Calculated properties

diffusion of Al within the plane of the Σ3 (112)/[1$\bar{1}$0] symmetric tilt GB of FCC Rh; RPBE (remark: the same calculation in r2SCAN missed its lab check); energy of the substitutional Al above the most stable state of Al there: 0.00 eV; energy of the pair of substitutional Al and a vacancy on Rh sites above the most stable state of Al there: 1.39 eV; energy of the Al interstitial or interstitialcy above the most stable state of Al there: 1.47 eV